crystal & symmetry & theory & remark & net magnetic moment μ [μ_B/atom] \\
\hline
NiScBC & No. 129 & r2SCAN meta-GGA & - & 0.00 \\
CuTlS & No. 62 & r2SCAN+rVV10 & - & 0.00 \\
Rb3NaTe2O6 & No. 147 & r2SCAN+rVV10 & - & 0.00 \\
Co3NiAl2Si4 & P3m1 & r2SCAN meta-GGA & - & 0.00 \\
IrTi2O6 & No. 136 & r2SCAN meta-GGA & - & 0.11 \\
Mg2GeTe4 & No. 82 & r2SCAN+rVV10 & - & 0.00 \\
UMg15Hf15VB64 & P6/mmm & DFT (PBEsol) & the magnetic order is undecided & 0.01 \\
BiAs3O6 & No. 212 & r2SCAN meta-GGA & - & 0.00 \\
Pd9Ge2Si2Te4 & No. 8 & OFR2 & - & 0.00 \\
Zr6Au2N5 & No. 166 & r2SCAN meta-GGA & - & 0.00 \\
ZrMgN2 & No. 166 & r2SCAN meta-GGA & - & 0.00 \\
Rh11Ti & No. 164 & r2SCAN meta-GGA & - & 0.00 \\
Cs8Sn7PoI8O48 & C2 & r2SCANh & - & 0.00 \\
HgTa3P2S2 & No. 187 & r2SCAN meta-GGA & - & 0.00 \\
OsLa & No. 194 & DFT-LDA & - & 0.00 \\
Ga3Pt9Er2 & No. 139 & r2SCAN meta-GGA & 4f moments left out & 0.00 \\